1. Al2Pt2Lu in P4/nmm, using the LaPt2Al2 cell parameters: r²SCAN computed bandgap 0.0 eV
2. Sc2O2Se in Immm: PBE0 computed bandgap 3.8 eV
3. Al2YInN4 in P3m1, (0001) in-plane biaxial strain of +3%: evGW@r²SCAN computed bandgap 2.6 eV
4. Mg6SSeTe4 in P3m1, +3.38% shear, axes [0001] and [11-20]: r²SCAN computed bandgap 2.4 eV
5. Al3Rh4Mg in Cmmm, (001) in-plane biaxial strain of +1%: GGA-PBEsol computed bandgap 0.0 eV
6. M-type lutetium orthotantalate in C2/c, (001) in-plane biaxial strain of -1%: GGA-PBEsol computed bandgap 3.8 eV
7. BiSbTe2Se2 in Cm, external pressure of 1.5 GPa: WC (remark: doubtful: the cells may differ in a second way, such as a distortion that only some of them made, so their differences needn't come from the stated change) computed bandgap 0.0 eV
8. C9Cl5N in P-1: HSE06+D3 computed bandgap 3.5 eV
9. Sn2HfSiO6 in R3: HSE computed bandgap 2.8 eV
10. CoFe5MnGe in P2/m, (100) in-plane biaxial strain of +1%: r²SCAN computed bandgap 0.0 eV
11. Pb2Cr3As2O2 in I-4m2, -1% biaxial strain in the (001) plane: HSE (remark: doubtful) computed bandgap 0.0 eV
12. MgAs2 in Cmce: TM computed bandgap 0.1 eV
13. IrW in Cmmm, +4.5% shear, axes [001] and [100]: HSE computed bandgap 0.0 eV
14. Mg2SnPbSe4 in R3m: LDA computed bandgap 0.4 eV
15. GaCd2AgTe4 in Pm: LAK computed bandgap 0.0 eV
16. Ti3FeTe6 in R-3: HISS computed bandgap 0.0 eV